According to hybrid DFT (HSE06), a V_Cu^{×} center (site 1 of 3) in orthorhombic Cu2O3 (Cmmm) (30-atom cell) has a density of states within about 0.4 eV of the Fermi level of 0.116 states/eV per atom, a spin polarisation near the Fermi level of -94.73 %, a net spin moment of the cell of 11 μB and a largest spin moment on one atom of 1.044 μB.

At the hybrid DFT (HSE06) level, orthorhombic Ca5Pd2Ge (Fmmm) shows a density of states within about 0.4 eV of the Fermi level of 0.438 states/eV per atom.

At the vdW-DF3-opt2 level, tetragonal CoSiGe (P4/nmm) shows a density of states within about 0.4 eV of the Fermi level of 0.482 states/eV per atom.

At the MS0 level, a V_Al^{×} center in tetragonal MgGa6Al (P4/mmm) (32-atom cell) shows a density of states within about 0.4 eV of the Fermi level of 0.367 states/eV per atom.

At the MS0 level, monoclinic Pd5Al6 (C2/m) shows a density of states within about 0.4 eV of the Fermi level of 0.300 states/eV per atom.

At the HSEsol level, Ti2Rh (I4/mmm) shows a density of states within about 0.4 eV of the Fermi level of 0.343 states/eV per atom.

According to N12, a V_N^{×} center (7-fold site) in hexagonal Zr2TiNbN4 (P-6m2) (72-atom cell) has a density of states within about 0.4 eV of the Fermi level of 0.379 states/eV per atom.

According to hybrid DFT (HSE06), a Zn_i^{×} center in trigonal Ba2Pt3Zn6 (P31m) (33-atom cell) has a density of states within about 0.4 eV of the Fermi level of 0.324 states/eV per atom.

According to hybrid DFT (HSE06), a Ga_Si center in tetragonal Zr2MoSi2 (P4/mbm) (1 in 12) has a density of states within about 0.4 eV of the Fermi level of 0.282 states/eV per atom.

At the MS0 level, a V_Ag^{×} center in cubic ZrNi4Ag (F-43m) (24-atom cell) shows a density of states within about 0.4 eV of the Fermi level of 0.692 states/eV per atom.

According to DFT (r2SCAN), a He_i^{×} center in hexagonal Y3NiZn2Al3 (P-62m) (27-atom cell) has a density of states within about 0.4 eV of the Fermi level of 0.541 states/eV per atom.

At the WC level, Zr6MnSnPb (P-6) shows a density of states within about 0.4 eV of the Fermi level of 1.069 states/eV per atom.

At the DFT (r2SCAN) level, hexagonal Y6NiIn2 (P-62m) shows a density of states within about 0.4 eV of the Fermi level of 1.214 states/eV per atom.

According to hybrid DFT (HSE06), a Ti_Zr center in hexagonal Hf2Zr2Al3 (P6/mmm) (1 in 12) has a density of states within about 0.4 eV of the Fermi level of 0.411 states/eV per atom.

According to DFT (r2SCAN), monoclinic Nb9Te16Se2 (Cm) (far pair) has a density of states within about 0.4 eV of the Fermi level of 0.431 states/eV per atom and an interaction energy of the pair (negative for attraction) of -0.094 eV.

According to DFT (r2SCAN), a Ti_i^{×} center in orthorhombic ordered Hf0.5Ti1.5Ga (Pmc2_1) (24-atom cell) has a density of states within about 0.4 eV of the Fermi level of 0.968 states/eV per atom.